DFT results

| Crystal | System | Theory | Remark | Result |
|---|---|---|---|---|
| self-trapped holes (a peroxide at charge +2) in amorphous In-Ga oxide (In:Ga = 1:5) | on atoms within a few Å of an O site at the top of the valence band, originally bonded to Ga at 1.77 Å, Ga at 1.81 Å | HSE06 | a learned potential made the glass; not checked against measurements, and a related check on crystals missed; one site in one model | (+2/0) CTL below the CBM 1.98 eV; (+2/0) CTL above the VBM 0.82 eV |
| nitrogen substituting for oxygen in amorphous indium zinc oxide with In:Zn = 1:5 | at an O site originally bonded to Zn at 1.96 Å, Zn at 1.99 Å, Zn at 2.01 Å, Zn at 2.09 Å | r2SCAN | a learned potential made the glass; not checked against measurements, and a related check on crystals missed; the RPA puts such levels lower in energy; one site in one model | (+1/−1) CTL below the CBM 0.32 eV |
| N on O's site in amorphous In-Ga oxide (In:Ga = 1:1) | at an O site originally bonded to Ga at 1.84 Å, Ga at 1.85 Å, In at 2.18 Å | r2SCAN | a learned potential made the glass; not checked against measurements, and a related check on crystals missed; a single hole may be bound too weakly; one site in one model | (+1/0) CTL below the CBM 1.50 eV; (0/−1) CTL below the CBM 0.75 eV; (+1/0) CTL above the VBM 0.03 eV; (0/−1) CTL above the VBM 0.79 eV |
| a-InGaZnO (In:Ga:Zn = 10:1:1) with one O atom replaced by N | at an O site originally bonded to In at 2.01 Å, In at 2.12 Å, In at 2.14 Å | HSE06 (relaxed in HSE06) | a learned potential made the glass; not checked against measurements, and a related check on crystals missed; the RPA puts such levels lower in energy; one site in one model | (+1/−1) CTL below the CBM 0.45 eV |
| Cl on O's site in amorphous InGaZnO4 (cooled at 270 K/ps) | at an O site originally bonded to Ga at 1.84 Å, Zn at 2.05 Å, In at 2.14 Å, Zn at 2.18 Å | HISS | a learned potential made the glass; not checked against measurements; one site in one model | (+1/−1) CTL below the CBM -0.10 eV |
| O vacancy that has trapped two H in amorphous In–Ga–Zn oxide of composition In:Ga:Zn = 1:2:1 | mean over sites | HSE06 (relaxed in HSE06) | a learned potential made the glass; not checked against measurements; the RPA puts such levels lower in energy | (+2/0) CTL below the CBM -0.49 eV; +2/0 defect level depth below the conduction band edge (positive = below E_C), after any hop to a lower-energy site in each charge state -0.38 eV |
| O_i in a-In-Zn-O (In:Zn = 2:1) | at a site where it rests at charge 0 as a peroxide ion, with O bonded to Zn at 2.03 Å, In at 2.18 Å, Zn at 2.44 Å, and O bonded to Zn at 2.09 Å, In at 2.28 Å, In at 2.56 Å | DD-PBE0 | a learned potential made the glass; not checked against measurements, and a related check on crystals missed; one site in one model | (0/−2) CTL below the CBM 0.63 eV; (0/−2) CTL above the VBM 1.99 eV |
| oxygen vacancy in amorphous In–Zn–O (In:Zn = 1:2) | 156-atom sample no. 5 | r2SCAN | a learned potential made the glass; not checked against measurements; the RPA puts such levels lower in energy; the neutral vacancy may ionise in a larger cell | E_c − E(+2/0), lowest-energy site for each charge state -0.37 eV |
| peroxide center from intrinsic hole trapping (q = +2) in amorphous indium-gallium-zinc oxide with a metal atom ratio of 1:1:2 | on atoms within a few Å of an O site at the top of the valence band, originally bonded to Zn at 1.95 Å, Zn at 2.02 Å, In at 2.12 Å, In at 2.35 Å | r2SCAN | a learned potential made the glass; not checked against measurements, and a related check on crystals missed; one site in one model; the holes would rather be in the valence band | (+2/0) CTL below the CBM 1.72 eV; (+2/0) CTL above the VBM -0.27 eV |
| Cl on O's site in amorphous In-Ga-Zn oxide (In:Ga:Zn = 3:1:1) | mean over sites | HSE06 (relaxed in HSE06) | a learned potential made the glass; not checked against measurements; some sites trap no further electrons; some of its traps are shallow in r2SCAN, and may ionise in a larger cell | (+1/−1) CTL below the CBM -0.98 eV |
| H_i in a-In-Zn-O (In:Zn = 1:3) | 153-atom sample no. 4 | HSE06 (relaxed in HSE06) | a learned potential made the glass; not checked against measurements; the RPA puts such levels lower in energy | (+1/-1) transition level below the conduction band minimum (most stable site for each charge state, hydride only for charge -1) -0.98 eV; E_c − E(+1/-1), lowest-energy site for each charge state -0.96 eV |
| molecule of O2 occupying an interstice of the amorphous Ga2O3 network | at a site beside a void where it rests at charge 0 as a triplet O2 molecule, with O bonded to no metal, and O bonded to no metal | HISS | a learned potential made the glass; not checked against measurements, and a related check on crystals missed; one site in one model | (0/−2) CTL below the CBM 1.75 eV; (0/−1) CTL below the CBM 1.42 eV; (−1/−2) CTL below the CBM 2.08 eV |
| interstitial O in a non-crystalline In-Ga-Zn mixed oxide (In:Ga:Zn = 3:1:2 by moles of metal) | at a site where it rests at charge 0 as a peroxide ion, with O bonded to In at 2.15 Å, In at 2.17 Å, and O bonded to Zn at 2.00 Å, In at 2.26 Å | DD-PBE0 | a learned potential made the glass; not checked against measurements, and a related check on crystals missed; one site in one model | (0/−2) CTL below the CBM 1.22 eV; (0/−2) CTL above the VBM 1.79 eV |
| interstitial O2 molecule in a-InGaZnO of composition In:Ga:Zn = 1:4:1 | at a site beside a void where it rests at charge 0 as a triplet O2 molecule, with O bonded to no metal, and O bonded to no metal | HSE06 (relaxed in HSE06) | a learned potential made the glass; not checked against measurements, and a related check on crystals missed; one site in one model | (0/−2) CTL below the CBM 0.84 eV; (0/−1) CTL below the CBM 0.99 eV; (−1/−2) CTL below the CBM 0.68 eV |
| Au on N's site in free-standing monolayer h-BN | - | dielectric-dependent range-separated hybrid r2SCAN | the conduction band edge is a weakly bound state; such values missed their lab check | (+2/+1) CTL below the CBM 7.48 eV; (+1/0) CTL below the CBM 4.87 eV; (0/−1) CTL below the CBM 1.30 eV |
| interstitially incorporated O2 molecule in amorphous indium-zinc oxide (In:Zn molar ratio of 1:1) | at a site beside a void where it rests at charge 0 as a triplet O2 molecule, with O bonded to Zn at 2.39 Å, and O bonded to Zn at 2.46 Å | DD-PBE0 | a learned potential made the glass; not checked against measurements, and a related check on crystals missed; one site in one model | (0/−1) CTL below the CBM 0.93 eV |
| self-trapped holes (a peroxide at charge +2) in amorphous In-Ga-Zn oxide (In:Ga:Zn = 4:1:1) | on atoms within a few Å of an O site at the top of the valence band, originally bonded to Zn at 2.01 Å, Zn at 2.02 Å, In at 2.13 Å, In at 2.27 Å | HSE06 | a learned potential made the glass; not checked against measurements, and a related check on crystals missed; one site in one model | (+2/0) CTL below the CBM 1.08 eV; (+2/0) CTL above the VBM 1.02 eV |
| O-vacancy defect in a-In-Ga-Zn-O of metal composition In:Ga:Zn = 4:2:3 (atomic) | 168-atom sample no. 4 | HSE06 | a learned potential made the glass; not checked against measurements; the RPA puts such levels lower in energy | E_c − E(+2/0), lowest-energy site for each charge state -0.31 eV |
| O_i in a-In-Ga-O (In:Ga = 3:1) | at a site where it rests at charge 0 as a peroxide ion, with O bonded to Ga at 2.04 Å, In at 2.14 Å, and O bonded to In at 2.16 Å, In at 2.32 Å, In at 2.40 Å | HSE06 | a learned potential made the glass; not checked against measurements, and a related check on crystals missed; the RPA puts such levels lower in energy; one site in one model | (0/−2) CTL below the CBM 0.46 eV |
| an O vacancy holding one H in amorphous In-Zn oxide (In:Zn = 5:1) | mean over sites | HISS | a learned potential made the glass; not checked against measurements; leaves out sites that trap nothing, so probably too deep for the whole film; some of its traps are shallow in r2SCAN, and may ionise in a larger cell | (+1/−1) CTL below the CBM -0.80 eV; +1/-1 defect level depth below the conduction band edge (positive = below E_C), after any hop to a lower-energy site in each charge state -0.93 eV |
| N on O's site in amorphous In-Ga-Zn oxide (In:Ga:Zn = 2:2:1) | at an O site originally bonded to Ga at 1.85 Å, Ga at 1.86 Å, In at 2.25 Å | DD-PBE0 | a learned potential made the glass; not checked against measurements, and a related check on crystals missed; one site in one model | (+1/−1) CTL below the CBM 1.28 eV; (+1/−1) CTL above the VBM 2.14 eV |
| an interstitial O2 molecule in amorphous In-Ga-Zn oxide (In:Ga:Zn = 5:1:6) | at a site beside a void where it rests at charge 0 as a triplet O2 molecule, with O bonded to no metal, and O bonded to no metal | r2SCAN | a learned potential made the glass; not checked against measurements, and a related check on crystals missed; one site in one model | (0/−1) CTL below the CBM 0.41 eV |
| N on O's site in amorphous Ga-Zn oxide (Ga:Zn = 5:1) | at an O site originally bonded to Ga at 1.82 Å, Ga at 1.84 Å, Ga at 1.95 Å | HISS | a learned potential made the glass; not checked against measurements, and a related check on crystals missed; a single hole may be bound too weakly; one site in one model; may include the glass's own relaxation | (0/−1) CTL below the CBM 1.54 eV; (0/−1) CTL above the VBM 2.76 eV |
| O-vacancy defect in a-In-Ga-Zn-O of metal composition In:Ga:Zn = 1:3:2 (atomic) | mean over 3 sites with 1 In + 2 Ga around the O site | HSE06 | a learned potential made the glass; not checked against measurements; the RPA puts such levels lower in energy | (+2/0) CTL below the CBM 0.38 eV; +2/0 defect level depth below the conduction band edge (positive = below E_C), after any hop to a lower-energy site in each charge state -0.04 eV; thermodynamic +2/0 transition level measured down from the CBM, both charges on a single site 0.38 eV |